Within HSE06 on r2SCAN geometries, an O atom (bonded to 3 In; 3.74 Å from the defect) at interstitial H (charge -1; as a hydroxyl; nearest metals Ga at 2.5 Å, Ga at 2.5 Å, In at 2.5 Å, In at 2.6 Å and In at 2.7 Å) in a-In-Ga-O (cation ratio In:Ga = 3:1) (remark: such values missed their lab check; a learned potential made the glass; metals trap two of the electrons, and in HSE06 such forms are almost never as stable as charge +1) is found to have a ¹⁷O NMR quadrupolar coupling parameter C_Q of -3.59 MHz.

O vacancy in amorphous In–Ga–Zn–O with a cation ratio In:Ga:Zn of 3:1:2 (168-atom sample no. 6, Fermi level at the conduction band minimum, against ½O2) was studied in HSE06 (relaxed in HSE06) (remark: a learned potential made the glass; not checked against measurements; corrected for the glass's own relaxation), where its formation energy of the energetically most favourable site, charge 0 equals 2.36 eV.

The reaction EtOH → OEt* + H* (by O-H scission; EtOH = ethanol) on amorphous Al₂O₃ film surface with an areal OH density of 7.2/nm² (1.11 nm² cell) was studied in r2SCAN+rVV10 (remark: one patch of a glass that a learned potential made; the slab has a lower form), where its H–O separation at the saddle point for the bond that forms equals 1.09 Å, its O–Al separation at the saddle point for the bond that forms equals 1.81 Å, its dTS(O–H) of the bond cleaved in the reaction equals 1.37 Å and its lower bound for the imaginary normal-mode frequency of the first-order saddle point equals 163 cm^-1.

the GeBr₂⁻ + Br dissociation channel of electron attachment to an isolated GeBr₃ molecule was studied in B2GP-PLYP-D3(BJ)//ωB97X-D3(BJ) (remark: not checked against measurements), where its reaction threshold energy from thermochemistry at 0 K equals -0.10 eV.

Within r2SCAN ΔSCF, a vacancy of Si next to interstitial H in 4H-SiC [P63mc] (4H polytype, charge -3, on the Si site with 4 C at 1.88 to 1.89 Å, atom: C with 1 H at 1.10 Å and 3 Si at 1.85 to 1.87 Å, 1.1 Å from the defect) (remark: such values missed their lab check; it made C-H's shift too negative) is found to have a C 1s binding energy shift with respect to the corresponding site in the pristine bulk of -1.33 eV and a C 1s XPS chemical shift vs. the mean of all carbon sites in the defect-free crystal of -1.36 eV.

A surface Ti atom (bonded to 8 Si, and to C of the adsorbate; 0.1 Å above the adsorbate-free surface's top heavy atom) beside intact adsorbed HfCp(NMe2)3 on TiSi₂(001) (Strukturbericht C54, clean surface) (coverage 0.64 per nm²) was studied in r2SCAN+rVV10 (remark: the thin slab distorts; the surface is metastable, as it has a lower form; partly dissociated, with a bond stretched by over 18%), where its length of the shortest titanium–silicon bond equals 2.60 Å, its longest Ti-Si bond distance equals 2.79 Å and its Ti–C bond length to the adsorbate equals 2.43 Å.

Within RPBE//rev-vdW-DF2, cyclo[CCHCHCHCH]* → CHCHCHCHC* on the Al/Ir-terminated (110) surface of IrAl is found to have an Ea from the adsorbed reactant of 1.01 eV.

Within DFT-HSE06, In on Si's site next to interstitial C in diamond cubic Si [Fd-3m] (in its lowest form at each charge) is found to have an acceptor level (0/-) above Ev of 0.64 eV, a d(ET − EV)/dp, 0/-1 level of -7 meV/GPa and a ∂(E_CBM − ε(0/-1))/∂P of -11 meV/GPa.

the gas-phase dissociative ionization e⁻ + BMe2(NMe3) → BMe(NMe3) + CH3⁺ + 2 e⁻ was studied in CCSD(T)//ωB97X-D3(BJ) (remark: not checked against measurements), where its reaction threshold energy from thermochemistry at 0 K equals 13.42 eV.

Within ωB97M-V//PBE0-D3(BJ), the gas-phase reaction Zr(NMe2)2(OH)2 → Zr(NMe2)2(OH) + OH (remark: not checked against measurements) is found to have a bond-breaking enthalpy at 298 K of 526.9 kJ/mol, a reaction Gibbs free energy at 298 K and 1 bar of 486 kJ/mol, a reaction Gibbs free energy at 500 K and 1 bar of 458 kJ/mol and a reaction Gibbs free energy at 700 K and 1 bar of 431 kJ/mol.

S occupying an off-center position inside the Al vacancy in Al [Fm3̄m] (108-site supercell) was studied in DFT-r2SCAN (remark: not checked against measurements), where its energy gain relative to interstitial sulfur, with any replaced host atom returned to the bulk equals 1.25 eV.

Within r2SCAN+rVV10, Er-doped wurtzite GaN with Er on 8.33% of cation sites (stress-free, one quasi-random Ga44Er4N48 cell) (remark: this method missed its lab check) is found to have an ε∞ perpendicular to c of 5.57 and an ε∞ parallel to c of 5.72.

Within HSE06 on r2SCAN geometries, a Zn atom (bonded to 4 O; 1.79 Å from the defect) at an O vacancy (charge +2; the missing O was bonded to 1 In, 1 Ga and 2 Zn; nearest metals Zn at 1.8 Å, In at 2.3 Å, Zn at 2.5 Å, Zn at 3.0 Å and Ga at 3.1 Å) in amorphous In-Ga-Zn-O (In:Ga:Zn = 1:1:2) (remark: such values missed their lab check; a learned potential made the glass; includes a lasting rearrangement of the glass) is found to have a ⁶⁷Zn quadrupolar coupling constant C_Q of 36.1 MHz.

Within RPBE//rev-vdW-DF2, the dissociation of cyclo[CH₂CH₂CHCHCH]* into CpH* and H* on the Ni(111) surface is found to have an Ea from the adsorbed reactant of 0.50 eV.

Within harmonic transition-state theory on RPBE//rev-vdW-DF2, the reaction cyclo[CH(SiCl3)CHCHCHCH]* → cyclo[CH(SiCl2)CHCHCHCH]* + Cl* on Si-terminated CoSi2(111) (remark: the reactant is unbound in this method, so this means little) is found to have a log10 k_fwd (s⁻¹) at 200 °C of -0.7, a log10 k_fwd (s⁻¹) at 300 °C of 1.7 and a log10 k_fwd (s⁻¹) at 400 °C of 3.4.

gaseous C2F3 (name: trifluorovinyl radical) was studied in ωB97X-D3(BJ), where its lowest Hirshfeld (stockholder) charge at any one fluorine centre equals -0.05 e, its most positive Hirshfeld charge on a single F atom equals -0.02 e, its lowest Hirshfeld (stockholder) charge at any one carbon centre equals 0.01 e, its most positive Hirshfeld charge on a single C atom equals 0.10 e, its lowest Hirshfeld spin population among the fluorine atoms equals -0.01 and its most positive spin population of an individual fluorine atom from Hirshfeld analysis equals 0.14.